Calculated properties

crystal & case & functional & remark & isotropic Hf-177 hyperfine coupling of the atom with the most spin (charge state +1) [MHz] \\
\hline
O vacancy near the interface of amorphous HfO$_2$ on one-layer WSe$_2$ & site in the amorphous HfO$_2$ film, 1.5 Å off interface 2, CN = 3 (Hf) & HSE06+D3(BJ) & one site in one model; this method missed its lab check & 107.3 \\